Computed values

DFT (r2SCAN) run on olivine-type GaYCaO4 in Pnma finished: rms displacement along one axis at 0 K (Ca) = 0.046 Å, rms displacement along one axis at 0 K (Y) = 0.035 Å, rms displacement along one axis at 0 K (Ga) = 0.037 Å, rms displacement along one axis at 0 K (O) = 0.055 Å
HSE06 + SOC run on SnZr3O8 in I-42m, electrons as charge carriers finished: Seebeck coefficient at 300 K (doping 1e+18 per cm³) = -500 μV/K, Seebeck coefficient at 300 K (doping 1e+19 per cm³) = -306 μV/K, Seebeck coefficient at 300 K (doping 1e+20 per cm³) = -145 μV/K, Seebeck coefficient at 300 K (doping 1e+21 per cm³) = -96 μV/K